crystal & symmetry & system & observed & method & result \\
\hline
MnGaGe & P4/nmm & - & - & r²SCAN & E_p,mid/E_p,max of the three principal plasma energies 1; solar-weighted absorptance of a planar surface 43 %; luminous transmittance in daylight (10 nm film) 23 %; quasi-static Q_LSPR (−ε_1/ε_2) at 633 nm 0.00; spectral reflectance at 633 nm 52 %; polarization contrast in reflectance at 633 nm 6 points \\
Tl₂PbZrSe₄ & C2/c & - & - & r2SCAN+rVV10 & crystal density 7.53 g/cc; signed distance to the hull of all other phases (positive above) -10 meV atom⁻¹; cohesive energy per atom 4.02 eV atom⁻¹ \\
GdSeF(001) surface & P4/nmm & - & - & r²SCAN & surface energy σ 0.38 J/m2 \\
alpha-MgAgSb(001) surface & - & - & - & r²SCAN & ionization potential (IP) 4.42 eV \\
Tl₂Nb₃Se₆ & R32 & - & - & r²SCAN & total magnetic moment per atom 0.00 μB per atom \\
Hf₂NbC(10-14) surface & R-3m & - & - & r²SCAN & surface energy σ 1.69 J/m2 \\
β-K2SO4-type Ba₂SiO₄ & - & - & density = 5.4 g/cm³ & r2SCAN+rVV10 & crystal density 5.53 g/cc; signed distance to the hull of all other phases (positive above) -83 meV atom⁻¹; cohesive energy per atom 6.28 eV atom⁻¹ \\
α-quartz-type BeF₂ & - & - & formation enthalpy = -1026.8 kJ/mol (quartz type, 298 K) & rev-vdW-DF2 & E_form -3.36 eV atom⁻¹ \\
Sr₂MnSbO₆ & I4/m & - & - & r2SCAN+U & E_form -2.53 eV atom⁻¹ \\
HfNi2Si2 & I4/mmm & - & - & Eliashberg theory (on r2SCAN's linear response, with PBEsol's spin-orbit correction) & linear specific heat coefficient γ_el (r2SCAN, incl. any SOC correction) 7.14 mJ/(mol K²); anisotropic Eliashberg Tc with the r2SCAN functional (incl. SOC correction, if any) 0.0 K; total EPC strength 0.30; isotropic Migdal–Eliashberg critical temperature 0.0 K; λ⟨ω²⟩ (r2SCAN, with any SOC correction) 197 meV²; logarithmic average phonon frequency ω_log in r2SCAN, including any spin-orbit correction 19.0 meV \\
rutile GeO₂ & - & - & density = 6.239 g/cm³ (tetragonal, 298 K), cohesive energy = 4.9919 eV per atom (tetragonal, 0 K) & r2SCAN+rVV10 & crystal density 6.26 g/cc; signed distance to the hull of all other phases (positive above) -526 meV atom⁻¹; cohesive energy per atom 5.16 eV atom⁻¹ \\
Mg2ZnTe3 & Cc & temperature: 300 & - & Boltzmann equation in PET-MAD, on a structure that the potential relaxed and DFT didn't & average κ_L at 300 K (MLIP, BTE) 10.64 W/mK; phonon thermal conductivity in the direction of highest conductivity at 300 K from Boltzmann transport calculations with an ML potential 11.72 W/mK; lowest directional lattice thermal conductivity at 300 K from the Boltzmann transport equation with a machine-learning interatomic potential 9.10 W/mK; κ_L anisotropy (max/min) at 300 K from the phonon BTE with an ML potential 1.29; κ_L,avg (300 K, isotopically pure, BTE, MLIP) 11.04 W/mK; phonon ⟨Γ/ω⟩ at 300 K (MLIP, BTE) 0.90 % \\